Computed values

- *OCHCH2CO → *CHCH2CO + *O over Ir(100): optB88-vdW//rev-vdW-DF2 (remark: not checked against measurements) reaction energy relative to isolated adsorbed species, without coadsorbate interactions -0.20 eV
- Al(iPr-amd)(C2H5)2* → Al(C2H5)2* + iPr-amd* on NiAl(100) (Al-terminated), iPr-amd: N,N'-diisopropylacetamidinate: RPBE//rev-vdW-DF2 (remark: this method puts whole depositions too far uphill; a bond is so stretched that an adsorbate may be little more than its pieces) reaction energy relative to isolated adsorbed species, without coadsorbate interactions -1.50 eV
- formation of Al(CH3CH(CH2)CH3)* and (Cp)* from Al(CH3CH(CH2)CH3)(Cp)* on RuAl(110) with a terminating layer of Al and Ru atoms: RPBE//rev-vdW-DF2 (remark: this method puts whole depositions too far uphill; an adsorbate's ring lies on the surface, and has nearly left its metal) reaction energy relative to isolated adsorbed species, without coadsorbate interactions -0.58 eV
- HCOOH* → HCO* + OH* on rhodium(211) with a preadsorbed acac layer of 1.7 acac per nm², 1.78 nm² cell, acac: acetylacetonate: rev-vdW-DF2 (remark: not checked against measurements) reaction energy relative to isolated adsorbed species, without coadsorbate interactions -0.59 eV